Computed values

Calculations on Al5NP3As [#160] with HSE06 yield a calculated smallest direct gap of 0.711 eV and a hole mass (harmonic mean over directions) of 0.358 m_e. Calculations on Ba2LaRuO6 [#2] (-0.5% biaxial strain in the (100) plane) with HSE06 (remark: not the ground state; without LO-TO splitting) yield a top optical phonon of 764 cm-1.